Simulation summary

We ran r2SCAN on tetragonal Ca1 Cu2 La1 O4 [#139] and found that its shear modulus is 62 GPa and its Young's modulus is 162 GPa.